Simulation summary

compound; space group; case; method; remark; result
2H-AlN; -; Ti-for-Al substitution paired with a Mg-for-Al substitution (Ti_Al–Mg_Al), charge +1, spin 1/2, about Cs symmetry, nucleus: Al with 4 N at 1.87 to 1.91 Å, 1.91 Å from the atom with the most spin; DD-PBE0 on HSE06 geometries; -; "quadrupole coupling eQVzz/h of ²⁷Al 5.70 MHz; net spin on the atom (in its Voronoi cell) -0.002 electrons"
α-Al2O3; R-3c; Zn-for-Al substitution paired with a Ga-for-Al substitution (Zn_Al–Ga_Al), charge 0, spin 1/2, about C1 symmetry, nucleus: Al with 6 O at 1.85 to 1.96 Å, 1.92 Å from the atom with the most spin; DFT-HSE06; HSE06, which gave the structure, may spread the hole too far; "quadrupole coupling eQVzz/h of ²⁷Al 3.70 MHz; field-gradient asymmetry η 0.74; net spin on the atom (in its Voronoi cell) -0.005 electrons; net s spin on the atom (in its PAW sphere) -0.002 electrons; net p spin on the atom (in its PAW sphere) -0.003 electrons; net d spin on the atom (in its PAW sphere) -0.001 electrons"